We ran LDA on Sn5MgO6 [P4mm] (+2.25% biaxial (001) strain at constant perpendicular cell length) and found that its directionally averaged hole effective mass (harmonic mean) is 1.543 m_0, its elastic strain energy is 10.28 meV/atom and its average of the two in-plane principal stresses (tension taken as positive) is 4.183 GPa.
We ran r2SCAN+D3(BJ) on In3GaTe2S2 [P3m1] (-0.75% biaxial strain in the (0001) plane) and found that its directionally averaged hole effective mass (harmonic mean) is 0.385 m_0, its elastic strain energy is 0.992 meV/atom and its average of the two in-plane principal stresses (tension taken as positive) is -0.686 GPa.
We ran PBE+D3(BJ) on HfPtS2Se2 [Pm] (+2.25% shear strain between [010] and [100]) and found that its directionally averaged hole effective mass (harmonic mean) is 0.633 m_0, its elastic strain energy is 0.497 meV/atom and its shear stress τ is 0.343 GPa.
When SbScSe2Te [R3m] is calculated with optB88-vdW, the directionally averaged hole effective mass (harmonic mean) is 0.258 m_0.
When BrF3 [Cmc21] is calculated with PBEsol+D3, the directionally averaged hole effective mass (harmonic mean) is 1.763 m_0.
When ordered Hg0.5Zn0.5S [P63mc] (pressure: 4.5 GPa) is calculated with r²SCAN, the directionally averaged hole effective mass (harmonic mean) is 0.313 m_0.
When AlSbO4 [P3221] is calculated with PBEsol (remark: doubtful), the directionally averaged hole effective mass (harmonic mean) is 9.231 m_0.
We ran SCAN on Ga2AlPAs2 [P3m1] (biaxial ε∥ = +1.5%, (11-20) plane) and found that its directionally averaged hole effective mass (harmonic mean) is 0.153 m_0, its elastic strain energy is 5.373 meV/atom and its average of the two in-plane principal stresses (tension taken as positive) is 2.438 GPa.
We ran vdW-DF-cx on ordered KCl0.8I0.2 [R-3m] and found that its directionally averaged hole effective mass (harmonic mean) is 1.232 m_0, its Voigt–Reuss–Hill shear modulus is 8.99 GPa, its polycrystalline Young's modulus (Hill) is 22.78 GPa, its elastic constant C11 is 27.92 GPa and its elastic constant C12 is 8.47 GPa.
We ran PBEsol on ordered In0.5Ga0.5N [Cm] ([100]–[010] shear strain: +3.6%) and found that its directionally averaged hole effective mass (harmonic mean) is 0.152 m_0, its elastic strain energy is 3.613 meV/atom and its shear stress τ is 2.413 GPa.
When a sheet of MoS2 (+1% uniaxial strain along a shortest lattice vector, other dimensions held) is calculated with PBEsol (remark: doubtful), the directionally averaged hole effective mass (harmonic mean) is 2.704 m_0.
When ordered CuIn0.5Ga0.5O2 [C2/m] (-1% uniaxial strain parallel to [001]) is calculated with LDA (remark: doubtful), the directionally averaged hole effective mass (harmonic mean) is 2.311 m_0.
We ran RPBE on HgMnS2 [Cm] (remark: doubtful) and found that its directionally averaged hole effective mass (harmonic mean) is 1.300 m_0.
When Ga4AlBN6 [P3m1] is calculated with rev-vdW-DF2, the directionally averaged hole effective mass (harmonic mean) is 0.599 m_0.
When 3R-CuRhO2 (-0.8% uniaxial strain parallel to [1-100]) is calculated with optB88-vdW (remark: doubtful), the directionally averaged hole effective mass (harmonic mean) is 2.025 m_0.
We ran r²SCAN on SnCdHgSe3 [P3m1] and found that its directionally averaged hole effective mass (harmonic mean) is 0.572 m_0.
We ran PBE+D3(BJ) on Ga2SeS [P63mc] (-0.5% biaxial strain in the (0001) plane) and found that its directionally averaged hole effective mass (harmonic mean) is 0.331 m_0, its elastic strain energy is 0.560 meV/atom and its average of the two in-plane principal stresses (tension taken as positive) is -0.618 GPa.
When SnF4 [I4/mmm] is calculated with r2SCAN+D3(BJ), the directionally averaged hole effective mass (harmonic mean) is 3.072 m_0.
When ordered Sn0.25Ge0.75Se0.75Te0.25 [Pm] (+0.75% uniaxial strain parallel to [010]) is calculated with LDA, the directionally averaged hole effective mass (harmonic mean) is 0.317 m_0.
We ran r²SCAN on TaNbO5 [Pmc21] (remark: doubtful) and found that its directionally averaged hole effective mass (harmonic mean) is 4.459 m_0.
We ran PBEsol on ZrS2 [P21/c] (biaxial ε∥ = -0.8%, (010) plane) and found that its directionally averaged hole effective mass (harmonic mean) is 0.426 m_0, its elastic strain energy is 0.863 meV/atom and its average of the two in-plane principal stresses (tension taken as positive) is -0.638 GPa.
We ran r²SCAN on ordered Sn0.25Si0.75O2 [Fmm2] (remark: doubtful) and found that its directionally averaged hole effective mass (harmonic mean) is 2.024 m_0.
We ran mBJ on Pb6SSe3Te2 [Pm] (remark: doubtful) and found that its directionally averaged hole effective mass (harmonic mean) is 0.140 m_0.
When NaNbN2 [R-3m] (+3% biaxial strain in the (0001) plane, other dimensions held) is calculated with PBEsol (remark: doubtful), the directionally averaged hole effective mass (harmonic mean) is 0.300 m_0.
When LiYHfZrO6 [I-4] is calculated with PBE, the directionally averaged hole effective mass (harmonic mean) is 1.214 m_0.
When chalcopyrite CuAlS2 [I-42d] is calculated with PBE, the directionally averaged hole effective mass (harmonic mean) is 0.726 m_0. In experiments on CuAlS2 (I-42d), the hole mass is 1.1 m_e (single crystal, heavy holes, topmost valence band V1, from exciton translation mass 1.0-1.3, exciton reflectivity analysis).
We ran optB88-vdW on Sr3ZrTi2O9 [P-3m1] and found that its directionally averaged hole effective mass (harmonic mean) is 1.204 m_0.
We ran GLLB-SC on ordered Ge0.75Si0.25O2 [C2/m] (-0.8% uniaxial strain parallel to [001]) and found that its directionally averaged hole effective mass (harmonic mean) is 1.664 m_0.
We ran PBEsol on Sc2InN3 [P-3m1] and found that its directionally averaged hole effective mass (harmonic mean) is 0.394 m_0.
We ran r²SCAN on AlSb [F-43m] (-1% uniaxial strain along [111]) and found that its directionally averaged hole effective mass (harmonic mean) is 0.208 m_0. As measured, unstrained AlSb (F-43m) has a hole mass of 0.4 m_e.
We ran r2SCAN+D3(BJ) on H12CuSnN2O6 [P-1] (biaxial ε∥ = -3%, (100) plane) and found that its directionally averaged hole effective mass (harmonic mean) is 2.329 m_0, its largest local spin magnetic moment μ_spin is 0.649 μB, its elastic strain energy is 5.725 meV/atom and its average of the two in-plane principal stresses (tension taken as positive) is -3.763 GPa.
We ran PBE on ScLuO3 [C2/m] and found that its directionally averaged hole effective mass (harmonic mean) is 1.681 m_0.